Calculated properties

Crystal & Symmetry & Functional & Remark & Result \\
\hline
Fe₃V₂W(PO₄)₆ & #146 & r2SCAN+U & - & elastic constant (C11) 243 GPa; elastic constant (C12) 117 GPa; elastic constant (C13) 97.7 GPa; elastic constant (C33) 186 GPa; elastic constant (C44) 64.6 GPa; elastic constant (C14) 0.9 GPa \\
LaMg₇Ag₅ & #44 & r2SCAN & - & elastic constant (C44) 16.1 GPa; elastic constant (C55) 13.9 GPa; elastic constant (C66) 19.0 GPa \\
Cr₂RuPt₉ & #123 & r2SCAN & - & elastic constant (C11) 321 GPa; elastic constant (C12) 190 GPa; elastic constant (C13) 189 GPa; elastic constant (C33) 334 GPa; elastic constant (C44) 104 GPa; elastic constant (C66) 111 GPa \\
TaMoRh6 & P-6m2 & r2SCAN & - & elastic constant (C11) 494 GPa; elastic constant (C12) 184 GPa; elastic constant (C13) 180 GPa; elastic constant (C33) 550 GPa; elastic constant (C44) 124 GPa \\
Sc₂CrSi₂ & #12 & r2SCAN & - & elastic constant (C46) -1.8 GPa \\
C₁₅H₁₂N₆OPbS₂ & #2 & r2SCAN+rVV10 & - & elastic constant (C44) 13.9 GPa; elastic constant (C55) 8.1 GPa; elastic constant (C66) 4.5 GPa; elastic constant (C14) -0.2 GPa; elastic constant (C15) -1.1 GPa; elastic constant (C16) 4.3 GPa \\
La3PdZn2 & P4/mmm & r2SCAN & - & elastic constant (C11) 85.1 GPa; elastic constant (C12) 44.3 GPa; elastic constant (C13) 43.2 GPa; elastic constant (C33) 74.5 GPa; elastic constant (C44) 14.7 GPa; elastic constant (C66) 30.5 GPa \\
C₁₂H₁₈MnO₁₄S₂ & #2 & r2SCAN+U+rVV10 & - & elastic constant (C24) 2.2 GPa; elastic constant (C25) 1.9 GPa; elastic constant (C26) 3.9 GPa; elastic constant (C34) 13.3 GPa; elastic constant (C35) -5.3 GPa; elastic constant (C36) 5.7 GPa \\
Y₃RhC₄ & #71 & r2SCAN & - & elastic constant (C11) 237 GPa; elastic constant (C12) 140 GPa; elastic constant (C13) 84.0 GPa; elastic constant (C22) 247 GPa; elastic constant (C23) 95.3 GPa; elastic constant (C33) 277 GPa \\
Zr₂Co₃Ga & #194 & r2SCAN & - & elastic constant (C11) 295 GPa; elastic constant (C12) 89.9 GPa; elastic constant (C13) 86.7 GPa; elastic constant (C33) 202 GPa; elastic constant (C44) 51.1 GPa \\
ZnGa₆Sn₂ & #12 & r2SCAN & - & elastic constant (C11) 58.1 GPa; elastic constant (C12) 55.1 GPa; elastic constant (C13) 41.4 GPa; elastic constant (C22) 67.4 GPa; elastic constant (C23) 49.2 GPa; elastic constant (C33) 62.0 GPa \\
ordered Sr₁.₅Ca₁.₅Ag₂ & #38 & r2SCAN & - & elastic constant (C44) 11.9 GPa; elastic constant (C55) 16.5 GPa; elastic constant (C66) 17.0 GPa \\
SrMn(PO₄)₂ & #147 & r2SCAN+U & - & elastic constant (C11) 150 GPa; elastic constant (C12) 17.2 GPa; elastic constant (C13) 43.3 GPa; elastic constant (C33) 87.9 GPa; elastic constant (C44) 50.9 GPa; elastic constant (C14) 7.7 GPa \\
Ta₅Se₂ & #139 & r2SCAN+rVV10 & - & elastic constant (C11) 234 GPa; elastic constant (C12) 132 GPa; elastic constant (C13) 34.5 GPa; elastic constant (C33) 85.5 GPa; elastic constant (C44) 27.7 GPa; elastic constant (C66) 94.9 GPa \\
La₅Ag₄ & #12 & r2SCAN & - & elastic constant (C44) 20.9 GPa; elastic constant (C55) 13.3 GPa; elastic constant (C66) 14.0 GPa; elastic constant (C15) -1.3 GPa; elastic constant (C25) -2.0 GPa; elastic constant (C35) -5.0 GPa \\
Sr₂CuSbS₅ & #36 & r2SCAN & - & elastic constant (C44) 20.7 GPa; elastic constant (C55) 28.9 GPa; elastic constant (C66) 29.0 GPa \\
β-K2SO4-type potassium selenate & - & r2SCAN & elastically unstable & elastic constant (C11) 60.1 GPa; elastic constant (C12) 16.6 GPa; elastic constant (C13) 18.0 GPa; elastic constant (C22) 42.1 GPa; elastic constant (C23) 19.5 GPa; elastic constant (C33) 51.7 GPa \\
Ca₂B₈O₁₃(OH)₂ & #2 & r2SCAN & - & elastic constant (C45) -4.2 GPa; elastic constant (C46) 2.6 GPa; elastic constant (C56) 19.8 GPa \\
LuMnSi & #62 & r2SCAN & - & elastic constant (C11) 194 GPa; elastic constant (C12) 54.3 GPa; elastic constant (C13) 41.2 GPa; elastic constant (C22) 171 GPa; elastic constant (C23) 63.8 GPa; elastic constant (C33) 146 GPa \\
Ba3HfTa4O15 & Pc & r2SCAN & - & elastic constant (C11) 291 GPa; elastic constant (C12) 103 GPa; elastic constant (C13) 105 GPa; elastic constant (C22) 316 GPa; elastic constant (C23) 88.4 GPa; elastic constant (C33) 272 GPa \\
Rb₂(C₆HO₄Cl₂)₂(C₆H₂O₄Cl₂)·6H₂O & #2 & r2SCAN+rVV10 & - & elastic constant (C24) 2.5 GPa; elastic constant (C25) -0.4 GPa; elastic constant (C26) 2.3 GPa; elastic constant (C34) 0.7 GPa; elastic constant (C35) -0.7 GPa; elastic constant (C36) 1.3 GPa \\
Ti₅MoSn₂ & #139 & r2SCAN & - & elastic constant (C11) 204 GPa; elastic constant (C12) 80.0 GPa; elastic constant (C13) 96.2 GPa; elastic constant (C33) 219 GPa; elastic constant (C44) 67.9 GPa; elastic constant (C66) 28.9 GPa \\
Er₂Mg₂Ru & #139 & r2SCAN & - & elastic constant (C11) 139 GPa; elastic constant (C12) 24.8 GPa; elastic constant (C13) 43.1 GPa; elastic constant (C33) 58.0 GPa; elastic constant (C44) 45.3 GPa; elastic constant (C66) 24.1 GPa \\
HgP₂ & #33 & r2SCAN & - & elastic constant (C44) 41.8 GPa; elastic constant (C55) 36.9 GPa; elastic constant (C66) 37.7 GPa \\